Simulation summary

La2Ni3ZnSb4 (#115)
functional: HSE
remark: doubtful: it includes the strain energy of another functional's geometry
energy of formation: -0.77 eV/atom

Sc2InGa2N5 (#2)
functional: SevenNet-l3i5+D3(BJ) (machine-learned potential)
energy of formation: -0.86 eV/atom

Ba4ZnO5 (I4)
functional: r²SCAN
hole mass (harmonic mean over directions): 1.565 m_e

Y3InS6 (#36), -2.25% uniaxial strain along [100], other dimensions held
functional: r²SCAN
energy relative to the unstrained cell: 5.486 meV/atom
uniaxial stress, positive in tension: -3.262 GPa

Sc2GaSb (#63), -1.2% uniaxial strain along [001]
functional: r²SCAN
volume: 22.7 Å³/atom

BaSb3 (#14)
functional: HSE
mean electron mass: 0.39 m_e

antimony telluride (Sb2Te3) (#167), -1% uniaxial strain along [1-100]
functional: r²SCANh
theoretical smallest direct gap: 1.226 eV
energy relative to the unstrained cell: -30.03 meV/atom
uniaxial stress, positive in tension: 0.453 GPa

C10H16N2O3Se4 (#15), on the lattice of C10H16N2O3S4
functional: HSE06+D3(BJ)
lowest optical phonon at the zone centre (negative if imaginary): 16.77 cm⁻¹

mercury telluride (HgTe) (#194)
functional: RPA@r²SCAN
remark: doubtful: it includes the strain energy of another functional's geometry
energy of formation: 0.02 eV/atom
expt.: HgTe (cubic, F-43m): formation enthalpy -32.2 kJ/mol, or -0.167 eV/atom (298 K)

AgInSe2 (P42/m), -0.5% uniaxial strain along [100]
functional: LAK
hole mass (harmonic mean over directions): 1.071 m_e

Cd4N2Se (#63)
functional: PET-OMat-S (machine-learned potential)
lowest optical phonon at the zone centre (negative if imaginary): -106.5 cm⁻¹

Ti2MoN3 (#71), at 6 GPa
functional: r²SCAN
lattice constant a: 2.962 Å
lattice constant b: 4.237 Å
lattice constant c: 9.111 Å
density: 6.789 g/cm³
mean distance to the nearest neighbour: 2.090 Å
shortest distance from N to its first shell of neighbours: 2.067 Å

C6Cl4O2 (#14), at 4.5 GPa
functional: rVV10
hole mass (harmonic mean over directions): 1.463 m_e

In3GaAl2As6 (#8), +2.4% biaxial strain in the (001) plane, other dimensions held
functional: GGA-PBEsol
remark: doubtful: the gap is so narrow that the bands may be crossed or inverted
theoretical band gap: 0.10 eV

Mg2Ni3Si Laves phase, -3% uniaxial strain along [0001]
functional: MS2
density of states within about 0.2 eV of the Fermi level: 0.353 states/eV per atom

Mo3AsP2 (#155), R32 order with 58% unlike pairs
functional: mTASK
density of states within about 0.4 eV of the Fermi level: 0.365 states/eV per atom